Computed values

| formula | case | theory | remark | quadrupole coupling constant C_Q of ¹¹⁵In [MHz] |
|---|---|---|---|---|
| a-InGaZnO4 (cooling rate 270 K/ps) | In atom (bonded to 6 O at 2.05 to 2.28 Å), pristine, quenched model 8 | r2SCAN with semicore states | such values missed their lab check, which had only other elements; a learned potential made the glass | -216 |